First-principles data

HfRh2Zn (P4/mmm, #123) | DFT (PBEsol) | density of states within about 0.4 eV of the Fermi energy 0.183 states/eV per atom
CuTi4InSe8 (I-4m2, #119), v(Se)[0] (next to 1 Cu and 3 Ti), periodic cell with 28 atoms | BEEF-vdW | density of states within about 0.4 eV of the Fermi energy 0.524 states/eV per atom | spin polarization ratio near the Fermi energy 57.17 % | net spin magnetization integrated over the cell 7.242 μ_B | highest spin moment of any atom 0.858 μ_B
CuAl2-type AgIn2 | DFT (r2SCAN) | density of states within about 0.4 eV of the Fermi energy 0.364 states/eV per atom
TiAl3-type Pd3In, Cu(In), site fraction 1/8 | DFT (PBEsol) | density of states within about 0.4 eV of the Fermi energy 0.750 states/eV per atom
La3Ti4O12 (Amm2, #38), Ti(La)[0] (site 2 of 3), periodic cell with 38 atoms | SOGGA | density of states within about 0.4 eV of the Fermi energy 0.346 states/eV per atom
ordered HfIrCoIn0.5Ga0.5 (P-4m2, #115) | DFT (r2SCAN) | density of states within about 0.4 eV of the Fermi energy 0.300 states/eV per atom | spin polarization ratio near the Fermi energy 71.38 % | highest spin moment of any atom 1.329 μ_B
UGa3 (Pm-3m), Pb substituting for Ga, 1 in 24 | hybrid DFT (HSE06) | density of states within about 0.4 eV of the Fermi energy 0.346 states/eV per atom | net spin magnetization integrated over the cell 0.000 μ_B | highest spin moment of any atom 2.312 μ_B
Mn2CoAl (P4mm, #99), Fe(Co), site fraction 1/8 | DFT (PBEsol) (remark: doubtful) | density of states within about 0.4 eV of the Fermi energy 0.723 states/eV per atom | spin polarization ratio near the Fermi energy 50.00 % | net spin magnetization integrated over the cell 16.28 μ_B | highest spin moment of any atom 2.060 μ_B
TaNbMoMn (F-43m, #216), Mn(Mo)[0], periodic cell with 32 atoms | DFT (r2SCAN) | density of states within about 0.4 eV of the Fermi energy 0.666 states/eV per atom
TiTaCo2Al4 (Pmm2, #25), Co(Ta)[0], periodic cell with 32 atoms | hybrid DFT (HSE06) | density of states within about 0.4 eV of the Fermi energy 0.325 states/eV per atom
WAl5 (P6_322, #182) | r2SCAN+rVV10 | density of states within about 0.4 eV of the Fermi energy 0.173 states/eV per atom
Sc6Cu5Zn (Cmmm, #65) | HISS | density of states within about 0.4 eV of the Fermi energy 0.501 states/eV per atom
Zr3Nb5C4N4 (P1, #1), v(Zr)[0] (next to 4 C and 2 N), periodic cell with 32 atoms | hybrid DFT (HSE06) | density of states within about 0.4 eV of the Fermi energy 0.264 states/eV per atom
molybdenum mononitride (P3m1, #156), Si(Mo), site fraction 1/18 | DFT (PBEsol) | density of states within about 0.4 eV of the Fermi energy 0.510 states/eV per atom
La2Ni4GaSi3 (P-4m2, #115), Ga(Si)[0] (4-fold site), periodic cell with 30 atoms | TM | density of states within about 0.4 eV of the Fermi energy 0.740 states/eV per atom
Y3RhSi3 (P-1, #2), Bi(Si) (next to 1 Rh, 1 Si and 7 Y), site fraction 1/12 | hybrid DFT (HSE06) | density of states within about 0.4 eV of the Fermi energy 0.405 states/eV per atom